First-principles data

SbGaSe2Te (P3m1)
functional: DFT-LDA
formation energy: -0.2 eV per atom